We ran HSE on MgZn5S2Te4 in Cm and found that its average nearest-neighbor distance around Zn (CN = 4) is 2.570 Å and its average nearest-neighbor distance around Mg (CN = 4) is 2.638 Å.
When K3AuI2 in I4/mmm is calculated with PET-MAD-S 1.6 (machine-learned potential) (remark: without LO-TO splitting), the maximum zone-center phonon frequency (no LO-TO splitting) is 123 cm-1.